Calculated properties

Within r²SCAN, an O atom (bonded to 3 Ga at 1.85 to 1.89 Å) in amorphous In-Ga-Zn-O (In:Ga:Zn = 1:4:1) (quenched sample no. 1, free of defects) (remark: such values missed their lab check; a learned potential made the glass) is found to have a NQCC C_Q for ¹⁷O of 4.94 MHz and an asymmetry η_Q of the quadrupole coupling tensor of 0.30.
the gas-phase silylation GeCl4 + SiHCl3 → GeCl3SiCl3 + HCl was studied in ωB97M-V//ωB97X-D3(BJ) (remark: not checked against measurements), where its enthalpy barrier at 298 K with respect to the free reactants on the singlet potential energy surface equals 271.1 kJ mol⁻¹.
Within HSE06 on r²SCAN geometries, an O atom (bonded to 3 In and 1 Zn; to 2 In and 2 Zn without the defect; 2.86 Å from the defect) at an O vacancy holding one H (charge +1; as H on metal; the missing O was bonded to 4 In and 1 Zn; nearest metals Zn at 1.9 Å, In at 2.4 Å, In at 2.6 Å, In at 2.8 Å and In at 2.8 Å) in a-InZnO (In:Zn = 5:1) (remark: such values missed their lab check; a learned potential made the glass) is found to have a NQCC C_Q for ¹⁷O of -2.50 MHz.
Within HISS, interstitial O2 in low-density a-InGaZnO4 (5.24 g/cm³) (average over sites adjacent to voids) (remark: a learned potential made the glass; not checked against measurements, and a related check on crystals missed) is found to have an E_c − ε(2-/0) of 0.73 eV, an E_c − ε(1-/0) of 0.73 eV and an E_c − ε(2-/1-) of 0.71 eV.
Within PBEsol on r²SCAN+rVV10 geometries, a missing O atom at the (010) 180° domain wall of ferroelectric orthorhombic HfO2 (space group Pca2₁) (sign-flipped tetragonal distortion, zero polar-layer shift, Pbca-like at the wall, q = +2, defect at x = 0.25, y = 0.75, z = 0.25 of the nonpolar parent cell, 3-fold O site, areal density 1/(106 Å²) on the wall, wall migration with oxygen passing through the plane of cations) (remark: not checked against measurements; uncorrected for its images' field, which can attract the wall) is found to have a migration barrier for the domain-wall step through the defect, easier direction of 1.382 eV, a barrier to the wall stepping through the defect in the less favorable direction of 1.471 eV, an overall barrier to wall passage through the defect, lower-barrier direction of 1.812 eV and an overall energy barrier for the domain wall to pass the defect, harder direction of 1.813 eV.
An O atom (bonded to 3 In and 1 Zn; 3.27 Å from the defect) at an O vacancy (charge +2; the missing O was bonded to 4 In; nearest metals In at 2.3 Å, In at 2.3 Å, In at 2.6 Å, In at 2.6 Å and In at 3.3 Å) in amorphous In-Ga-Zn-O (In:Ga:Zn = 4:2:3) was studied in LAK on r²SCAN geometries (remark: such values missed their lab check; a learned potential made the glass), where its NQCC C_Q for ¹⁷O equals -2.64 MHz.
Within rev-vdW-DF2, N(CH3)2 ligand loss from Ta(N(CH3)2)(NH3)* to give Ta(NH3)* and N(CH3)2* on the N-terminated ε-TaN(10-11) surface is found to have a d_TS(Ta-N), breaking bond of 2.94 angstrom, a magnitude of the imaginary frequency at the transition state in the rigid-slab approximation of 93 cm^-1, a net Bader charge of the adsorbate at the transition state of 0.59 e and a ZPE correction to the forward barrier of -0.02 eV.
SiH3I(s) (molecular solid, space group: P21/c, formula units per primitive cell: 4) was studied in rev-vdW-DF2 (remark: this method missed its lab check on differences between like compounds; this functional's sublimation energies depend on the pseudopotentials), where its vibrationless sublimation energy Δ_subE at 0 K equals 48.3 kJ mol⁻¹, its molar sublimation enthalpy Δ_subH_m(298 K) equals 43.6 kJ mol⁻¹, its negative of the intermolecular contribution to the lattice energy (−U_inter) equals 49.9 kJ mol⁻¹ and its negative of the monomer deformation energy in the crystal (−E_def) equals -1.7 kJ mol⁻¹.
Within HSE06-D3(BJ)//r²SCAN+rVV10, the reaction N-H* + GaMe3 → N-GaMe2* + CH4 (first ligand exchange) on Si(100)-(2×1):NH2,H (1 NH2 + 1 H per dimer, all NH2 on one side of the row) (periodic cell with a 1.18 nm² cross section) (remark: its k-points omit Γ, so the gap may be too wide) is found to have an E_LUMO − E_vac of the slab after reaction, with any gaseous byproduct removed of -3.16 eV.
the elementary step CCCHCHCCO* + * → CCHCHCC* + CO* on Mo(111) was studied in rev-vdW-DF2 (remark: the saddle has no imaginary mode on a rigid slab), where its breaking C–C bond length in the transition state equals 2.50 angstrom, its net Bader charge of the adsorbate at the transition state equals -3.23 e and its ZPE correction to the forward barrier equals -0.05 eV.
Within rev-vdW-DF2//r²SCAN+rVV10, AlMe2Cl adsorbed on bare bixbyite Y2O3(111) (intact molecule, surface coverage 0.52 nm^-2) (remark: not checked against measurements; partly dissociated, with a bond stretched by over 18%) is found to have an adsorption energy with respect to 1/2 (AlMe2Cl)2(g) of -2.60 eV.
Within r²SCAN+rVV10, an O atom (in ClHHfO; bonded to H and Hf) of the adsorbed product of the step (O)2HfCl2* + H2O → (O)2HfCl(OH)* + HCl (earlier: HfCl4 binds at O-H and loses Cl as HCl, then the grafted group loses Cl as HCl to another O-H) on amorphous SiO2 with a surface OH density of 4.1 nm⁻² (coverage 0.69 × 10¹⁴ cm⁻²) (remark: one small patch, and a learned potential made the glass; the surface is metastable, as it has a lower form; the product may have lower forms) is found to have an internuclear distance of the oxygen-hydrogen bond of 0.96 angstrom, an internuclear distance of the oxygen-hafnium bond of 1.90 angstrom and a height above the topmost non-hydrogen atom of the adsorbate-free surface of 2.3 angstrom.